BaSb₂F₁₂ in P-1, electron carriers
functional: r2SCAN with spin–orbit coupling
thermopower at 600 K for a doping level of 1e+18 cm⁻³: -555 μV/K
thermopower at 600 K for a doping level of 1e+19 cm⁻³: -358 μV/K
thermopower at 600 K for a doping level of 1e+20 cm⁻³: -173 μV/K
thermopower at 600 K for a doping level of 1e+21 cm⁻³: -42 μV/K

Cu₂InGaS₄ in I-42m, free holes
functional: HSE06 with spin–orbit coupling
thermopower at 600 K for a doping level of 1e+18 cm⁻³: 679 μV/K
thermopower at 600 K for a doping level of 1e+19 cm⁻³: 481 μV/K
thermopower at 600 K for a doping level of 1e+20 cm⁻³: 288 μV/K
thermopower at 600 K for a doping level of 1e+21 cm⁻³: 122 μV/K

In₂GaAlTe₄ in C2, free holes
functional: r2SCAN with spin–orbit coupling
remark: The undoped crystal's own electrons and holes change the coefficient by 10 μV/K or more up to 10¹⁹ per cm³ at 600 K and up to 10²⁰ at 900 K, and the second set's often at heavier doping and lower temperature too. Those values, of which some even have their sign reversed, hang on the gap, and on giving electrons and holes the same relaxation time. r2SCAN usually makes a gap too narrow. HSE06 gives these bands a gap of 0.70 eV
thermopower at 600 K for a doping level of 1e+18 cm⁻³: -67 μV/K
thermopower at 600 K for a doping level of 1e+19 cm⁻³: 394 μV/K
thermopower at 600 K for a doping level of 1e+20 cm⁻³: 254 μV/K
thermopower at 600 K for a doping level of 1e+21 cm⁻³: 91 μV/K

VN in I4₁md, free holes
functional: HSE06 with spin–orbit coupling
thermopower at 600 K for a doping level of 1e+18 cm⁻³: 212 μV/K
thermopower at 600 K for a doping level of 1e+19 cm⁻³: 282 μV/K
thermopower at 600 K for a doping level of 1e+20 cm⁻³: 141 μV/K
thermopower at 600 K for a doping level of 1e+21 cm⁻³: 49 μV/K

BaSrLaBiO₆ in P-1, free holes
functional: r2SCAN with spin–orbit coupling
thermopower at 600 K for a doping level of 1e+18 cm⁻³: 808 μV/K
thermopower at 600 K for a doping level of 1e+19 cm⁻³: 609 μV/K
thermopower at 600 K for a doping level of 1e+20 cm⁻³: 412 μV/K
thermopower at 600 K for a doping level of 1e+21 cm⁻³: 225 μV/K

TiO2-II in Pbcn, holes
functional: r2SCAN with spin–orbit coupling
thermopower at 600 K for a doping level of 1e+18 cm⁻³: 773 μV/K
thermopower at 600 K for a doping level of 1e+19 cm⁻³: 575 μV/K
thermopower at 600 K for a doping level of 1e+20 cm⁻³: 379 μV/K
thermopower at 600 K for a doping level of 1e+21 cm⁻³: 201 μV/K

K₆MgO₄ in P6₃mc, electron carriers
functional: r2SCAN with spin–orbit coupling
thermopower at 600 K for a doping level of 1e+18 cm⁻³: -514 μV/K
thermopower at 600 K for a doping level of 1e+19 cm⁻³: -318 μV/K
thermopower at 600 K for a doping level of 1e+20 cm⁻³: -140 μV/K
thermopower at 600 K for a doping level of 1e+21 cm⁻³: -32 μV/K

Bi₂MgTe₄ in R-3m, free holes
functional: r2SCAN with spin–orbit coupling
remark: The undoped crystal's own electrons and holes change the coefficient by 10 μV/K or more up to 10¹⁹ per cm³ at 600 K and up to 10²⁰ at 900 K, and the second set's often at heavier doping and lower temperature too. Those values, of which some even have their sign reversed, hang on the gap, and on giving electrons and holes the same relaxation time. r2SCAN usually makes a gap too narrow. HSE06 gives these bands a gap of 0.32 eV
thermopower at 600 K for a doping level of 1e+18 cm⁻³: -22 μV/K
thermopower at 600 K for a doping level of 1e+19 cm⁻³: 262 μV/K
thermopower at 600 K for a doping level of 1e+20 cm⁻³: 169 μV/K
thermopower at 600 K for a doping level of 1e+21 cm⁻³: 115 μV/K

InSbSe2 in R-3m, electrons
functional: HSE06 with spin–orbit coupling
thermopower at 600 K for a doping level of 1e+18 cm⁻³: 19 μV/K
thermopower at 600 K for a doping level of 1e+19 cm⁻³: 7 μV/K
thermopower at 600 K for a doping level of 1e+20 cm⁻³: -78 μV/K
thermopower at 600 K for a doping level of 1e+21 cm⁻³: -60 μV/K

ErAgS₂ in I4₁md, electron carriers
functional: HSE06
thermopower at 600 K for a doping level of 1e+18 cm⁻³: -420 μV/K
thermopower at 600 K for a doping level of 1e+19 cm⁻³: -229 μV/K
thermopower at 600 K for a doping level of 1e+20 cm⁻³: -90 μV/K
thermopower at 600 K for a doping level of 1e+21 cm⁻³: -90 μV/K

alpha-Zn₃V₂O₈, electron carriers
functional: HSE06 with spin–orbit coupling
thermopower at 600 K for a doping level of 1e+18 cm⁻³: -796 μV/K
thermopower at 600 K for a doping level of 1e+19 cm⁻³: -598 μV/K
thermopower at 600 K for a doping level of 1e+20 cm⁻³: -400 μV/K
thermopower at 600 K for a doping level of 1e+21 cm⁻³: -203 μV/K

alpha-Ga4GeO8 in C2/m, holes
functional: HSE06 with spin–orbit coupling
remark: The holes are so heavy that they may hop rather than move in bands, which the calculation assumes
thermopower at 600 K for a doping level of 1e+18 cm⁻³: 774 μV/K
thermopower at 600 K for a doping level of 1e+19 cm⁻³: 576 μV/K
thermopower at 600 K for a doping level of 1e+20 cm⁻³: 378 μV/K
thermopower at 600 K for a doping level of 1e+21 cm⁻³: 181 μV/K